Simulation summary

Task: estimate the DFT-r2SCAN result for orthorhombic ZrCo$_{2}$Ge [Immm].
Answer: atomic volume 13.7 Å³/atom